Simulation summary

| formula | space group | functional | energy of formation [eV per atom] | experiment |
|---|---|---|---|---|
| HfMo5Ga2 | P-4m2 | SOGGA | -0.2 | - |
| BaSrMg | F-43m | AM05 | 0.2 | - |
| CaAlSiN3 (CASN) | P21 | r2SCAN+rVV10 | -1.6 | - |
| Nb3IrPt2 | P4/mmm | LDA | -0.7 | - |
| Sr4BaS5 | I4/mmm | SevenNet-l3i5+D3(BJ) (machine-learned potential) | -2.3 | - |
| Cs3KLi2P2 | Pm | HSE06 | -0.4 | - |
| spinel CuGa2O4 | Fd-3m | GGA-PBEsol | -1.5 | formation enthalpy = -1228 kJ/mol (298 K) |
| RbHgInF6 | P312 | SevenNet-0 (machine-learned potential) | -2.2 | - |